First-principles data

DFT (PBEsol) run on BeAs2 (space group C2/c), biaxially strained by -1.6% in the (001) plane (remark: doubtful: the gap is so narrow that the bands may be inverted) finished: direction-averaged hole mass m_h (harmonic mean) = 0.170 m0
HSE06 hybrid DFT run on LaCu2BiO2Se2 (space group Cmm2), cell parameters taken from LaCu2BiO2Te2 finished: strong-absorption onset (α = 10 μm⁻¹) = 2.043 eV, optical reflectance for 589 nm light = 32.03 %, index of refraction n for 589 nm light = 3.508, 589 nm extinction coefficient = 0.568, index of refraction n for 193 nm light = 2.200, 193 nm extinction coefficient = 1.926
HSE06+D3(BJ) run on SeO2 (space group Aea2) finished: theoretical minimum direct band gap = 3.397 eV
HSE06 hybrid DFT run on SnPb2TeO4Br2 (space group Amm2), +1.2% biaxial strain in the (100) plane finished: theoretical band-gap energy = 2.30 eV
DFT (PBEsol) run on TiInSn (space group Cmcm), cell parameters taken from ZrInSn finished: DOS near E_F (about ±0.2 eV) = 0.696 states/eV per atom
RPA@r2SCAN run on W2CoNiSi2 (space group R-3m) finished: E_form = 0.29 eV atom⁻¹
DFT (PBEsol) run on FePd6Sb (space group P4/mmm), biaxially strained by -1.5% in the (001) plane finished: (001) out-of-plane strain = 1.964 %
PET-OMat-S (machine-learned potential) run on Co4Pd3Mn2 (space group C2/m) finished: cell volume per atom = 13.2 Å3/atom